First-principles data

regular O atom near the interface of Si$_{4}$O$_{5}$N$_{2}$ on Si(001), 0.6 Å into the Si from interface 2, total charge +1, reaction: H in a bond of the channel → H on the interface's O by HSE06 hybrid DFT (remark: one path at one site in one model; an end point may not be fully relaxed; more than one step, with one saddle converged; the reactants have a lower arrangement; not checked against measurements) → forward barrier 1.63 eV
an In dangling bond (backed by two As and one O) near the interface of Al2O3 on In-terminated InAs(001), 0.7 Å into the InAs from interface 2, the lower cation-terminated (001) face of InAs against Al2O3, total charge 0, reaction: among the atoms of In• + HF, a step that breaks In-As and F-H and forms In-O, In-H and Al-F by LC-ωPBE (remark: one path at one site in one model; a more direct path may be much lower; not checked against measurements) → forward barrier 0.19 eV
As• defect bonded to one each of Al, Ga and In near the Al2O3/In0.5Ga0.5As(001) (As-terminated) interface, 1.1 Å into the In0.5Ga0.5As from interface 1, the upper As-terminated (001) face of In0.5Ga0.5As against Al2O3, total charge 0, reaction: As-H + H2O → As-OH + H2 by r2SCAN meta-GGA (remark: one path at one site in one model; an end point may not be fully relaxed; may include a change elsewhere in the stack; more than one step, with one saddle converged; not checked against measurements) → forward barrier 1.78 eV
a regular Si-O bond near the interface of SiO2 on Si0.5Ge0.5(001) strained to Si, 0.8 Å into the amorphous SiO2 from interface 1, total charge 0, reaction: Si-O + HF → Si-F + H-O by HISS (remark: one path at one site in one model; an end point may not be fully relaxed; not checked against measurements) → forward barrier 1.76 eV, reverse barrier 0.41 eV, reaction energy (final less initial state) 1.36 eV